Simulation summary

formula  symmetry  functional  remark  formation energy [eV/atom]
BePbCTe  I2_12_12_1  GGA-PBEsol  -  0.7
Ca2MgZnN2I2  Cmm2  PBEsol+D3  -  -1.0
Cu9InSnSb  P4mm  GGA-PBE  -  0.1
zinc-blende SiSn  -  LDA+SOC  doubtful: it includes the strain energy of another functional's geometry  0.2
In6As5N  P31m  r²SCAN  -  -0.3
W3GeSi5  Cm  GGA-PBEsol  -  -0.4
Cu2GaAlO4 (copper gallium aluminum oxide)  C2/m  GGA-PBE  -  -1.7
Ba3Zr2S7 (barium zirconium sulfide)  I4/mmm  GGA-PBEsol  doubtful: it includes the strain energy of another functional's geometry  -1.9
Ti2PbSnO6 (titanium lead tin oxide)  R-3  rSCAN  -  -2.3
Si4CGe3  Amm2  GGA-PBE  -  0.3
Ge2SnSe2Te  I4/mmm  DFT-LDA  -  -0.2
CuZn3SbO6  R-3c  MACE-MPA-0 (machine-learned potential)  -  -1.2